We ran vdW-DF2 on Sc5SiSe4S (space group C2/m, monoclinic) (remark: doubtful: it includes the strain energy of another functional's geometry) and found that its energy of mixing ΔE_mix (reference states: Sc5SiSe5 and Sc5SiS5, both in space group C2/m) is 5.347 meV atom⁻¹.